Computed values

GGA-PBEsol predicts that rhombohedral IrPbF<sub>6</sub> (space group #148) has a magnetic moment per atom of 0.12 μB/atom. DFT-LDA predicts that orthorhombic AlGa<sub>2</sub>InSb<sub>4</sub> (space group #40) has a relative energy E<sub>rel</sub> (reference: I-4 ordering) of 8.249 meV/atom. r2SCAN meta-GGA gives monoclinic Ga<sub>4</sub>Pt<sub>2</sub>Mg<sub>3</sub> (space group #12) a cell volume per atom of 16.7 Å³ per atom. SCAN gives rhombohedral Ni<sub>2</sub>TiHfSi<sub>2</sub> (space group #160) ((0001) plane strained biaxially by -1.5%, remaining dimensions unchanged) a computed lowest direct bandgap of 1.236 eV. rVV10 predicts that triclinic C<sub>11</sub>H<sub>20</sub>N<sub>2</sub>S<sub>3</sub> (space group #1) (remark: doubtful) has a directionally averaged hole effective mass (harmonic mean) of 5.511 m_e. EAM (force field) predicts that PtPdFe3 (space group I4mm) has a K<sub>0</sub> of 179 GPa. GGA-PBEsol gives monoclinic SrSi<sub>4</sub>O<sub>9</sub> (space group #5) a cell volume per atom of 10.9 Å³ per atom. PBEsol+D3(BJ) gives orthorhombic PbH<sub>3</sub>Br (space group #36) a formation enthalpy of -0.03 eV atom⁻¹. HSE06 hybrid DFT predicts that orthorhombic CuBiSrS<sub>2</sub>Se (space group #63) has a computed lowest direct bandgap of 2.219 eV. rev-vdW-DF2 predicts that cubic ordered NiSi<sub>0.5</sub>Ge<sub>0.5</sub> (space group #225) (P = 8 GPa) has an average DOS within approximately ±0.2 eV of the Fermi level of 0.403 states/eV per atom and a mean Fermi velocity ⟨v<sub>F</sub>⟩ of 6.398 10⁵ m/s. r2SCAN+D4 predicts that tetragonal CuLaOSe (space group #129) has a m<sub>e</sub>* of 0.56 m_e. HSE06 hybrid DFT predicts that HgGaSe2 (space group I4/mcm) (at 6 GPa) has a computed E<sub>g</sub> of 0.00 eV. evGW@r2SCAN predicts that C3H5NTe2 (space group P-1) has a computed E<sub>g</sub> of 4.37 eV. r2SCAN+rVV10 gives tetragonal Ni<sub>3</sub>RuY<sub>4</sub> (space group #139) (remark: doubtful: it includes the strain energy of another functional's geometry) a formation enthalpy of -0.34 eV atom⁻¹. r2SCAN meta-GGA gives tetragonal GaIn<sub>2</sub>Zr<sub>3</sub> (space group #123) an a of 3.116 Å, a lattice parameter c of 12.88 Å, a density of 7.606 g/cm^3, a mean nearest-neighbor separation of 3.022 Å, a min. Ga–1NN distance of 2.928 Å and a longest center-to-vertex distance in the Ga coordination polyhedron of 3.116 Å. PET-OMat-S+D3(BJ) (machine-learned potential) gives rhombohedral Cd<sub>4</sub>MgSeTe<sub>4</sub> (space group #160) a minimum optical phonon frequency ω<sub>min</sub> at the Γ point (imaginary modes negative) of 18.06 1/cm. GGA-PBEsol gives orthorhombic CoIr<sub>5</sub>Ta<sub>2</sub> (space group #38) (under biaxial strain of -1% in the (001) plane) a cell volume per atom of 14.1 Å³ per atom. DFT-LDA predicts that trigonal Al<sub>2</sub>Ga<sub>6</sub>Se<sub>5</sub>S<sub>3</sub> (space group #156) has a m<sub>e</sub>* of 0.60 m_e. PET-OMAD-S (machine-learned potential) gives tetragonal CsAuBr₂ (space group #129) a formation enthalpy of -0.92 eV atom⁻¹. r2SCAN meta-GGA predicts that monoclinic Al<sub>2</sub>InP<sub>3</sub> (space group #12) (P = 1.5 GPa) has a longest center-to-vertex distance in the In coordination polyhedron of 2.650 Å and a change in cell volume of -1.922 %. GGA-PBEsol gives monoclinic TiCs<sub>2</sub>F<sub>2</sub>I<sub>4</sub> (space group #12) a computed lowest direct bandgap of 0.797 eV. DFT-LDA gives C26H10F2N4S2 (space group P-1) a directionally averaged hole effective mass (harmonic mean) of 3.096 m_e. HSE06 hybrid DFT gives Co3Ge2S2 (space group R-3m) (+6.75% shear strain between [0001] and [1-100]) a computed E<sub>g</sub> of 0.00 eV. r2SCAN meta-GGA predicts that cubic Ni<sub>7</sub>LaO<sub>12</sub> (space group #204) (P = 9 GPa) has a highest spin moment of any atom of 0.947 μB.